Within ωB97M-V/SMD//B3LYP-D4, the first transition state in the aqueous oxidation of the Si-Sn bond of SiF3-SnH3 (a cluster model of SiGeSn) by H2O2 (3 further explicit waters, etchant at 1 mol/L, multistep oxidation; at this point: Si-O forms and H transfer) is found to have a Wiberg bond order (WBO) of the silicon–tin bond to the leaving group of 0.89, an IAO net charge q(Si) of the central atom of 1.59 e, a partial charge on the leaving tin from intrinsic atomic orbital analysis of 0.42 e and a Wiberg bond order (WBO) of the forming silicon–oxygen bond of 0.36.
A phosphorus-for-nitrogen substitution in wurtzite aluminum nitride (space group P63mc, No. 186) (charge +3, spin 1/2, about C1 symmetry, nucleus: Al with 4 N at 1.87 to 1.91 Å, 4.97 Å from the atom with the most spin) was studied in HSE06 hybrid DFT (remark: a lower, rearranged state exists; the isotropic part lacks core polarization), where its smallest-magnitude principal value of the ²⁷Al hyperfine tensor equals 5.76 MHz, its ²⁷Al principal hyperfine constant A_ii (middle in magnitude) equals 5.83 MHz and its aluminum-27 A-tensor principal value with the largest magnitude equals 11.6 MHz.
Within rev-vdW-DF2, B2 IrAl (space group Pm-3m, No. 221) is found to have a Δ_fH at T = 298 K within the harmonic approximation of -0.923 eV per atom.
Within LAK on r2SCAN geometries, an O atom (neighbours Ga at 1.83 Å (which has 3 O), Ga at 1.90 Å (4 O), Zn at 2.14 Å (5 O); 2.95 Å from the defect) at an O vacancy (charge +1; the missing O was bonded to 2 Ga and 1 Zn; nearest metals Ga at 1.9 Å, Zn at 1.9 Å, Ga at 2.5 Å, Zn at 3.0 Å and Ga at 3.4 Å) in amorphous Ga-Zn oxide (Ga:Zn = 1:1) (remark: not checked against measurements; a learned potential made the glass; this form is never the stable one in HSE06) is found to have a ¹⁷O isotropic hyperfine coupling constant of -39.4 MHz, a ¹⁷O hyperfine tensor eigenvalue closest to zero of -25.0 MHz, an intermediate-magnitude principal component of the oxygen-17 hyperfine interaction of -25.7 MHz and a principal ¹⁷O hyperfine coupling constant of largest magnitude of -67.7 MHz.
lone zinc atom on a free-standing one-layer 1H-MoS2 membrane with one vacant S column (two S atoms missing) was studied in rev-vdW-DF2 on r2SCAN+rVV10 geometries (remark: the same calculation in r2SCAN+rVV10 missed its lab check), where its depth of the deepest binding site below the free-atom energy (positive if bound) equals 0.09 eV, its energy at the penetration transition state, referenced to the free atom equals 2.68 eV, its energy relative to an adatom on the pristine sheet at its deepest site equals 0.06 eV and its relative energy of the pass-through transition state (zero: adatom on pristine sheet) equals 2.83 eV.
Within optB88-vdW//rev-vdW-DF2, the surface reaction CH2CHC(ads) + O(ads) → CHCHC(ads) + OH(ads) on Ir(111) (remark: not checked against measurements) is found to have a reaction energy relative to isolated adsorbed species, without coadsorbate interactions of 0.44 eV.
Within r2SCAN on HSE06 geometries, a missing silicon atom adjacent to a hydrogen interstitial defect in zinc blende Si0.5Ge0.5 (an ordered alloy, charge -2, spin 1/2, about Cs symmetry, nucleus: Ge with 4 Si at 2.41 to 2.43 Å, 4.17 Å from the atom with the most spin, mean of 2 alike) (remark: the isotropic part lacks core polarization) is found to have an a_iso(⁷³Ge) of -11.3 MHz and a ⁷³Ge dipolar hyperfine constant T (A∥ = a_iso + 2T) of -1.74 MHz.
Within B2GP-PLYP-D3(BJ)//ωB97X-D3(BJ), the gas-phase EI fragmentation RuH2Cl2 + e⁻ → [RuHCl2]⁺ + H + 2e⁻ (remark: not checked against measurements) is found to have a thermodynamic threshold energy at 0 K of 11.97 eV.
wurtzite AlN doped with 33.3% Lu on the cation sites ((0001)-oriented film at +1% epitaxial strain, biaxial, one Al32Lu16N48 special quasirandom structure, uniform switching through the hexagonal layered (h-BN-type) phase) was studied in r2SCAN+rVV10 (remark: this method missed its lab check; real films switch at far lower fields), where its intrinsic switching field from the maximum slope of the energy path, forward equals 23.8 MV/cm and its intrinsic switching field from the maximum slope of the energy path, backward equals 23.8 MV/cm.
An indium-for-cadmium substitution in zinc blende cadmium sulfide was studied in r2SCAN with HSE06 band edges (remark: a further charge may be stable; this method missed its lab check), where its max. stable charge state q equals 1 e and its minimum stable charge state equals 0.00 e.
Within rev-vdW-DF2, an adlayer of RhCp on Rh(211) (1.78 nm² of surface per periodic cell) (remark: not checked against measurements; lies above a mixture of thinner and denser layers in rev-vdW-DF2) is found to have an adsorbate formation energy averaged over the layer, 3.9 nm⁻², with chemical potentials set by Rh(s), CH4(g) and H2(g) of 4.72 eV.
The band of the symmetric C-H stretch of CH3 bonded to N (2 modes per cell) at the reacting site before the step O-H* + O-SiMe2(NMe2)* → (O)2SiMe2* + HNMe2 (earlier: SiMe2(NMe2)2 binds at O-H and loses NMe2 as HNMe2) on a-SiO2 (4.1 OH/nm²) (cell covering 1.5 square nanometres) was studied in GGA-PBEsol (remark: not checked against measurements; one small patch, and a learned potential made the glass), where its IR intensity per cell with the field normal to the surface equals 14 km/mol.